Compound, Space group, System, Theory, Remark, Result
PdTiZr2Si4, No. 6, -, DFT-r2SCAN, -, volume 16.2 Å³ per atom
Cd2BaTl2O4, No. 12, -, r2SCAN+rVV10, -, computed band gap 1.16 eV
ordered PtIn0.5Ga0.5, No. 123, -, MACE-MPA-0 (machine-learned potential), -, formation energy -0.45 eV per atom
Be2TeO, No. 8, -, PET-OMAD-S (machine-learned potential), -, bulk modulus 53 GPa
LuBaB2O6, No. 148, -, DFT-r2SCAN, -, volume 13.9 Å³ per atom
YSbS4, No. 10, -, r2SCANh, -, computed band gap 0.58 eV
Ni2AgSb, Fm-3m, -, DFT-r2SCAN, without LO-TO splitting, highest zone-center phonon frequency 190 cm⁻¹
ordered Cd0.25Zn0.75Se0.75Te0.25, No. 160, -, DFT-PBEsol, doubtful, mean electronic relative permittivity 8.162; long-wavelength refractive index (mean over directions) 2.857
AlB3N3Sb, R3m, on the lattice of AlB3N3As, DFT-r2SCAN, without LO-TO splitting, highest zone-center phonon frequency 1284 cm⁻¹
Sn3In5Ni4, No. 215, -, DFT-PBEsol, doubtful, energy of mixing from NiSn2 and NiIn2 in the Fm-3m structure -21.00 meV/atom
InTa8, No. 139, -, MS0, -, density of states within about 0.2 eV of the Fermi level 0.931 states/eV per atom
Au3Ba2, No. 166, -, DFT-PBEsol, -, resistivity at 300 K 34.4 μΩ cm
AlSc3O, No. 47, -, DFT-PBEsol, -, bulk modulus 98 GPa
ordered Al0.5Sc0.5N, No. 12, "(100) biaxial strain, ε = +3%", RS-DDH, -, computed band gap 1.87 eV
YInSc3N5, No. 44, -, DFT-r2SCAN, without LO-TO splitting, highest zone-center phonon frequency 627 cm⁻¹
Li2Tl2STe3, C2, -, DFT-HSE06, -, computed band gap 1.35 eV
Ni3CoFe6, No. 38, -, SOGGA, -, formation energy 0.01 eV per atom
SnPo, No. 216, -, PET-MAD-S 1.6 (machine-learned potential), -, formation energy 0.12 eV per atom
Sn2CdSrP4, No. 82, -, PET-OMat-S (machine-learned potential), without LO-TO splitting, highest zone-center phonon frequency 325 cm⁻¹
ordered In0.375Ga0.625P0.25As0.75, No. 160, "(0001) biaxial strain, ε = +1.6%", r2SCAN+rVV10, -, "energy relative to the unstrained cell 5.550 meV/atom; mean in-plane stress, positive in tension 2.259 GPa"
InTlFr2Cl6, No. 225, -, DFT-PBEsol, -, formation energy -1.50 eV per atom
WC-type NbN, -, applied [11-20]–[0001] shear of +2.4%, optB88-vdW, -, density of states within about 0.2 eV of the Fermi level 0.130 states/eV per atom; energy relative to the unstrained cell 4.145 meV/atom; shear stress 4.970 GPa
InVO4, I41/a, -, optB86b-vdW, -, formation energy -2.19 eV per atom
NbNi6Sn, P4/mmm, -, DFT-PBEsol, without LO-TO splitting, highest zone-center phonon frequency 271 cm⁻¹
La2PdGa, P4/mmm, -, DFT-r2SCAN, -, volume 25.8 Å³ per atom
Ti2Ru2CN, No. 6, -, r2SCAN+D3(BJ), -, volume 11.6 Å³ per atom
ordered Cu3Sn0.5Ge0.5, No. 187, -, DFT-r2SCAN, -, resistivity from phonons at 300 K (in the basal plane) 8.951 μΩ cm; resistivity from phonons at 300 K (along c) 7.225 μΩ cm; electron-phonon coupling constant λ 0.323; electrons' mean free path at 300 K 12.46 nm
Al2VTi, No. 139, -, MS2, doubtful: it includes the strain energy of another functional's geometry, formation energy -0.35 eV per atom
rutile VO2, No. 136, at 5 GPa, DFT-PBEsol, -, net magnetic moment 0.33 μB per atom
MnW3, No. 65, -, PET-OMat-S (machine-learned potential), -, formation energy 0.07 eV per atom
MoNbSi4C6, No. 25, -, MACE-MPA-0 (machine-learned potential), -, lowest optical phonon at the zone centre (negative if imaginary) 58.94 cm⁻¹
K2AgCuTe2, P-6m2, -, mBEEF, -, formation energy -0.74 eV per atom